Simulation summary

HSE06-D3(BJ)//r2SCAN+rVV10 predicts that the ligand transfer F* + HCOOH → HCOO* + HF, which hands HCOO to a top Hf atom (originally bonded to 6 F) on HfF$_4$ in amorphous form (in-plane supercell area: 1.39 nm2) (remark: not checked against measurements; one site of one small amorphous model) has an adsorption energy of the unreacted molecule (negative = exothermic) of -1.49 eV, a ΔE$_{rxn}$ (separated reactants → separated products) of -0.21 eV, a reaction energy before product desorption, relative to the separated reactants of -0.52 eV, an energy change on desorption of the gaseous product of 0.31 eV and a ΔE$_r$ between separated reactants and separated products, surface in its lowest-lying structure found of -0.33 eV.
GGA-PBEsol predicts that Cu_6 on clean Ge(100)-p(2×2) with buckled dimers (lowest-energy isomer identified, without surface reaction) (remark: the same calculation in r2SCAN+rVV10 missed its lab check; an atom lies within the surface; rests on an intact structure that is metastable against reacting with the surface) has an excess energy per atom relative to the bulk metal of 0.65 eV and an average energy per atom needed to remove all atoms of the cluster from the surface to vacuum as free atoms of 3.43 eV.
BEEF-vdW on rescaled rev-vdW-DF2 geometries gives Sc in place of one Al atom 4.1 Å below the Al/Co-terminated CoAl(110) surface (remark: the same calculation in rev-vdW-DF2 missed its lab check on pure metals) an E$_{sub}$ (Sc replacing Al, solid Sc and Al as references) of 0.68 eV.
HSE06 on r2SCAN geometries gives the 108 O atoms in amorphous form of Ga$_2$O$_3$ (defect-free, melt-quenched sample 5) (remark: such values missed their lab check; a learned potential made the glass) a mean absolute C_Q(¹⁷O) (all sites) of 5.33 MHz, a mean absolute ¹⁷O quadrupolar coupling constant C_Q over the 6 sites coordinated by 2 metal atoms of 5.58 MHz, a mean absolute ¹⁷O quadrupolar coupling constant C_Q over the 94 sites coordinated by 3 metal atoms of 5.54 MHz and a mean absolute ¹⁷O quadrupolar coupling constant C_Q over the 8 sites coordinated by 4 metal atoms of 2.76 MHz.
r2SCAN+rVV10//rev-vdW-DF2 gives W(CH$_3$)$_6$_ad on the Si termination of tetragonal WSi$_2$(112) already bearing W adatoms at an areal density of 18.5 nm⁻² (periodic surface cell of 1.24 square nanometres) (remark: the same calculation in rev-vdW-DF2 missed its lab check on clean surfaces; an adsorbed state may be short-lived; it may split as it lands; the layer is metastable) an adsorption energy (negative values indicate binding) of -4.90 eV.
transition-state theory on rev-vdW-DF2//r2SCAN+rVV10 gives the reaction O-Mn(iPr-amd)* + H2O → O-Mn(OH)* + HiPr-amd (co-reactant's ligand exchange; following O-H* + Mn(iPr-amd)2 → O-Mn(iPr-amd)* + HiPr-amd; the grafted Mn is bonded to one O and one OH of the surface; iPr-amd = N,N'-diisopropylacetamidinato) on hydroxylated α-cristobalite SiO$_2$(101) with 4.9 single silanols per nm² (1.63 nm² simulation cell) (remark: r2SCAN+rVV10 missed its lab check on barriers; a higher saddle may lie on the way; a lower path may exist; the products lie above the transition state; the saddle may be that of another motion) a log10[k(300 °C)/s⁻¹], starting from the adsorbed state of 8.7 and a log10[k(400 °C)/s⁻¹], starting from the adsorbed state of 9.6.
HSE06 on r2SCAN geometries predicts that an H atom (neighbours Ga at 1.65 Å (which has 3 O), Zn at 1.76 Å (3 O); nearest O at 2.59 and 2.68 Å) at an O vacancy holding one H (charge 0; as H on metal; the missing O was bonded to 2 Ga and 1 Zn; nearest metals Zn at 1.7 Å, Ga at 1.9 Å, Ga at 1.9 Å, Ga at 3.1 Å and Zn at 3.3 Å) in amorphous In-Ga-Zn-O (In:Ga:Zn = 1:2:1) (remark: a learned potential made the glass; it may ionize in a larger cell; this form is never the stable one in HSE06) has a s-orbital spin population in the atom's PAW sphere of 0.032 electrons.
harmonic transition-state theory on RPBE//rev-vdW-DF2 gives the surface dissociation step CH$_3$I* + * → CH$_3$* + I* on Co/Si-terminated CoSi$_2$(110) a log10 of the forward rate coefficient in s⁻¹ at 200 °C of 1.0, a log10 of the forward rate coefficient in s⁻¹ at 300 °C of 3.0, a log10 of the forward rate coefficient in s⁻¹ at 400 °C of 4.4, a log10 of the reverse rate constant in s⁻¹ at 300 °C, per site at unit coverages of -4.8 and a log10 of the reaction probability per incident gas molecule at 300 °C of -10.6.
r²SCAN gives a Zn atom (neighbours O at 1.84, 1.87 and 1.93 Å; nearest metal Zn at 3.01 Å; 2.29 Å from the defect) at an O vacancy (charge +2; the missing O was bonded to 4 Zn; nearest metals Zn at 2.0 Å, Zn at 2.1 Å, Zn at 2.1 Å, Zn at 2.3 Å and Ga at 3.3 Å) in amorphous In-Ga-Zn-O (In:Ga:Zn = 5:1:6) (remark: not checked against measurements; a learned potential made the glass; without the cell's charged background, about 0.2 eV higher per unit of positive charge; with the core hole its sign may differ) an initial-state Zn 1s core-level binding energy shift relative to the Zn average in the defect-free film of 1.33 eV and an initial-state Zn 1s core-level binding energy shift relative to the same atom in the defect-free structure of 1.28 eV.
binary-encounter-Bethe (BEB) theory on G0W0 levels//ωB97X-D3(BJ) gives gaseous YH(OMe)2 (name: hydridodimethoxoyttrium) (remark: not checked against measurements) a total EI cross section (10 eV) of 0.257 Å², a total EI cross section (12 eV) of 1.31 Å², a total EI cross section (15 eV) of 2.98 Å², a total EI cross section (20 eV) of 6.29 Å², a total EI cross section (30 eV) of 10.6 Å² and a total EI cross section (50 eV) of 14.4 Å².
RPBE ΔSCF on r2SCAN+rVV10 geometries predicts that a surface W atom (bonded to 2 H and 10 W; level with the adsorbate-free surface's top heavy atom) beside reacted H2Se (split into Se (on W) and 2 × H (on W)) on W(110) (clean surface) (surface coverage 0.88 nm⁻²) (remark: its lab check passed, but had no case like this; other products may be lower) has a W 4f7/2 BE (vs. E$_F$, one-point calibration to experiment) of 31.26 eV and a W 4f7/2 chemical shift referenced to the substrate's own W 4f7/2 line of -0.13 eV.
r²SCAN predicts that the polar Pca2₁ phase of Hf$_{0.5}$Zr$_{0.5}$O$_2$ with 12.5 cat.% Ce (ε = +2% (biaxial), (001) film, Hf$_{14}$Zr$_{14}$Ce$_4$O$_{64}$ SQS supercell, uniform P reversal, oxygen moving across the cation planes via a Pbcm structure) (remark: not checked against measurements) has a switching barrier E$_b$ of 171.2 meV per formula unit, an end-point energy difference of the switching path (final minus initial) at fixed dopant arrangement of 0.0 meV per formula unit and a spontaneous polarization P$_s$ (half the switched charge along c) of 76.0 μC/cm².
r²SCAN predicts that an In atom (bonded to 5 O; 3.69 Å from the defect) at interstitial H (charge +1; as a hydroxyl; nearest metals Ga at 2.4 Å, Ga at 2.5 Å, In at 3.0 Å, Ga at 3.2 Å and Ga at 3.3 Å) in a-In-Ga-O (cation ratio In:Ga = 1:2) (remark: such values missed their lab check, which had only other elements; a learned potential made the glass; includes a lasting rearrangement of the glass) has a ¹¹⁵In quadrupole coupling C_Q (eQV_zz/h) of -206 MHz and an EFG tensor asymmetry of 0.84.
r²SCAN gives a vacant As site close to the coherent, pseudomorphic In$_{0.5}$Ga$_{0.5}$P/GaAs(001) interface (2.1 Å from the interface 1 plane, in GaAs, coordinated to 4 Ga) (remark: one site in one model; the same calculation in HSE06 missed its lab check) a +1/-1 CTL relative to the GaAs VBM of 0.50 eV.
PBEsol on HSE06 geometries predicts that a pair made of Ca incorporated on the Al sublattice and B incorporated on the Al sublattice in wurtzite AlN (charge 0, spin 1/2, about Cs symmetry, nucleus: Al with 4 N at 1.82 to 1.91 Å, 1.91 Å from the atom with the most spin, mean of 2 alike) (remark: the isotropic part lacks core polarization) has an isotropic component of the aluminum-27 hyperfine interaction of -21.8 MHz and an axial part b of the aluminum-27 hyperfine interaction (A∥ = A$_{iso}$ + 2b) of 0.88 MHz.
PBE0-D3(BJ)/SMD//B3LYP-D4 gives the aqueous cleavage of the Si-O bond of Si(CH3)(OH)2-OSi(OH)3 (a cluster model of a low-k organosilicate) by H2F3⁻ (3 further explicit waters, etchant at 1 mol/L, associative path) (remark: this method missed its lab check) a maximum Gibbs energy rise from the reactants or any minimum to a later transition state at 25 °C of 66.5 kJ/mol and a common logarithm of the transition-state theory (TST) rate per bond per second in 1 molar etchant at 25 °C of 1.1.
binary-encounter-Bethe (BEB) theory on G0W0 levels//ωB97X-D3(BJ) predicts that gaseous SeMe(NHMe) (name: methyl(methylamido)selenium) (remark: not checked against measurements) has a total EI cross section (70 eV) of 13.5 Å², a total EI cross section (100 eV) of 12.9 Å², a total EI cross section (200 eV) of 9.93 Å², a total EI cross section (500 eV) of 5.69 Å² and a total EI cross section (1000 eV) of 3.42 Å².
r2SCAN+rVV10 predicts that monoclinic ZrO$_2$, space group P21/c, with Zn on 6.25% and Mo on 6.25% of cation sites (unstressed, disorder represented by a single Zr$_{28}$Zn$_2$Mo$_2$O$_{64}$ quasirandom cell) (remark: not checked against measurements) has an energy above the polar orthorhombic phase (Pca2_1) of -26.8 meV per formula unit.
r2SCAN+rVV10 gives O at the coincidence interface of Cu(111) with two sheets of 2H-MoS2 (lowest-energy site, one solute atom per 1.04 nm², 19:12 surface unit cell match, twist angle 6.6°, MoS$_2$ strain -0.2% and -0.2%) (remark: an idealized interface, with no sites tried inside the MoS2) a d$_{min}$(O-Cu) at the O solute of 1.96 Å, a net Bader charge of the O solute of -1.07 e and a Voronoi volume of the O solute of 11.6 Å3.
PBE0-D3(BJ)//ωB97X-D3(BJ) gives the reactant complex of the gas-phase silylation AlCl3 + Si2Cl6 → Al(SiCl3)Cl2 + SiCl4 (singlet) (remark: not checked against measurements) an enthalpy relative to the separated reactants at 298 K of -34.8 kJ/mol.
RPBE on rescaled r2SCAN geometries predicts that O trapped at a vacancy of Ta in TiTaN2 (I41/amd) (O next to 1 Ti and 2 Ta and 3 N, one Ti atom moved from its own site to a site of Ta, including the vacancy's formation, O taken from O2 gas, removed Ta referred to the pure element) (remark: not checked against measurements; the real crystal is probably full of vacancies, unlike this ideal one) has a solution energy without ZPE correction of 0.04 eV and an energy of solution corrected for zero-point vibrations using r2SCAN frequencies of 0.11 eV.
r2SCAN+rVV10 on rescaled r2SCAN geometries gives interstitial B in MoN (Pnma) (B takes a site of N and pushes that atom out, under 1 bar each of B2H6 and H2, if no compound forms) (remark: not checked against measurements; the defect's cell may have distorted, which slightly raises its energy) a log₁₀ solubility of B (B/host atomic ratio) at 100 °C of -40.3, a log₁₀ solubility of B (B/host atomic ratio) at 400 °C of -20.0 and a log₁₀ solubility of B (B/host atomic ratio) at 800 °C of -10.5.
r²SCAN predicts that a silicon monovacancy near the interface of SiO$_2$ with the (111) face of silicon (4.0 Å into Si from interface 1, 4-fold Si-coordinated site) (remark: one site in one model; a nearby site is lower; a lower state of another sort isn't counted; the same calculation in HSE06 missed its lab check) has a spacing of the (q/q−1) and (q+1/q) charge transition levels, U_eff = ε(q/q−1) − ε(q+1/q), at q = +1 of 0.38 eV, a spacing of the (q/q−1) and (q+1/q) charge transition levels, U_eff = ε(q/q−1) − ε(q+1/q), at q = 0 of 0.81 eV and a spacing of the (q/q−1) and (q+1/q) charge transition levels, U_eff = ε(q/q−1) − ε(q+1/q), at q = -1 of 0.38 eV.
r²SCAN predicts that an O atom (bonded to 3 In at 2.08 to 2.12 Å) in a-In-Zn-O (cation ratio In:Zn = 1:1) (defect-free, melt-quenched sample 5) (remark: such values missed their lab check; a learned potential made the glass) has a ¹⁷O quadrupolar coupling constant C_Q of 6.26 MHz and an EFG tensor asymmetry of 0.37.
GGA-PBEsol gives the band of the Al-O stretch of OH bonded to two Al (4 modes per cell) at the reacting site after the step O-H* + MoOCl4 → O-MoOCl3* + HCl on hydroxylated α-Al$_2$O$_3$(0001) with a bridging OH density of 15.3 nm⁻² (slab model with a cell area of 1.4 nm²) (remark: not checked against measurements; the product may have lower forms; less sure, as it couples to atoms that were held) an I$_{IR}$ per cell (E ⊥ surface) of 8.7 km/mol.
optB88-vdW//rev-vdW-DF2 predicts that the reaction HCOOH* → CHOH* + O* on Ru(0001) precovered with 1.3 cod per nm² (1.59 nm² cell, cod: 1,5-cyclooctadiene) (remark: the same calculation in rev-vdW-DF2 missed its lab check on clean surfaces' barriers; any barrier to entering the layer is left out) has an apparent activation energy relative to the gas-phase reactant of -0.06 eV.
rev-vdW-DF2 on r2SCAN+rVV10 geometries predicts that the reaction Si-O + H2 → Si-H + H-O of one molecule with one Si-O bond in amorphous ZrSiO$_4$ network (for a representative 1.67 Å bond between the Si under attack (bound to 4 O) and the leaving-group O (bound to 1 Si and 2 Zr, at 126° and 129° to the bond)) (remark: the same calculation in r2SCAN+rVV10 missed its lab check on reaction energies; a learned potential made the glass; the search is unsure in glasses with a metal) has a Δ$_r$E relative to the infinitely separated molecule and glass, negative if exoergic of 1.95 eV.
one-shot HSE06 on r2SCAN+rVV10 orbitals and geometries gives a free-standing (011) film of 8 cation layers cut from antipolar orthorhombic (Pbca) Hf0.5Zr0.5O2 (indexed on a 10.0 × 5.2 × 5.1 Å cell, Hf and Zr in alternate planes, with 3 H2O taken up on each face per 73 Å² cell) (remark: not checked against measurements; sensitive to the arrangement of H; the k-mesh can miss a band edge) an electron affinity E$_{ea}$ of the termination with the higher vacuum energy, using the bulk conduction band edge of 1.93 eV and an electron affinity (EA) based on the bulk conduction band edge, on the side where the vacuum level is lower of 1.81 eV.
rev-vdW-DF2 predicts that N2O adsorbed on Rh(111) precovered with 1.9 (Cp) per nm² (1.57 nm² cell) has a net Bader charge of the adsorbate of -0.75 e, an adsorption-induced work function shift Δφ of 0.31 eV and a top harmonic vibrational frequency of the adsorbed species of 1519 cm⁻¹.
ωB97X-D3(BJ) gives the reactant complex of the gas-phase abstraction Rh(MeCp)(chd) + OH → Rh(cyclo[CH2CHCHCHCHCH])(MeCp) + H2O (doublet; chd: 1,3-cyclohexadiene) a relative entropy at 298 K and 1 bar (vs. separated reactants) of -136.9 J/(mol K), a length of the additional Rh-O bond between the two reactants of 1.94 Å, a Mayer bond order of the additional Rh–O bond between the two reactants of 0.83, a net Hirshfeld charge on the first reactant moiety of 0.28 e and a sum of atomic spin populations over the first reactant of 0.85.
optB88-vdW//rev-vdW-DF2 gives SiFI₃(ads) → SiI₃(ads) + F(ads) on tetragonal MoSi₂(110) (Mo/Si termination) (remark: not checked against measurements) a ΔE$_{rxn}$ (species adsorbed separately) of 0.30 eV.
PBEsol + non-self-consistent spin-orbit coupling on rescaled r2SCAN geometries gives a free-standing 0.59 nm diameter [100] nanowire of ZrSi2 (Cmcm) (6 atoms per repeat, as Zr2Si4) (remark: run without spin, though it may be magnetic) an electronic density of states at the Fermi energy, N(E$_F$) of 1.45 states/(eV atom).